Calculated properties

When the band of the bend of NH bonded to C and Hf (mixed with the rock of CH3 bonded to N; the higher in wavenumber of 2 such; one mode per cell) at the reacting site after the step O-HfCl3* + MeNH2 → O-HfCl2(NHMe)* + HCl (earlier: HfCl4 binds at O-H and loses Cl as HCl) on (101)-oriented alpha-cristobalite SiO2 with 4.9 Q3 Si-OH surface sites per nm² (1.6 nm² per periodic cell) is calculated with DFT-PBEsol (remark: not checked against measurements; another conformer than in r2SCAN+rVV10; the product may have lower forms; rough, from few k-points), the in-plane infrared intensity Ix + Iy per cell is 34 km/mol.